DFT results

Q: What does PET-MAD-S 1.6 (machine-learned potential) give for La2 Rh1 Sc1 Zn2 (space group I4/mmm)?
A: The highest Γ-point phonon frequency of the simulation cell is 178.7 cm⁻¹.

Task: estimate the r2SCAN result for antiperovskite Sc3SnC.
Answer: highest Γ-point phonon frequency of the simulation cell 531.5 cm⁻¹, ν (Hill average) 0.179, aggregate compressional wave velocity VP 6.876 km s⁻¹, transverse acoustic velocity vT in polycrystalline form 4.299 km s⁻¹ and Debye temperature from elastic constants 532.1 K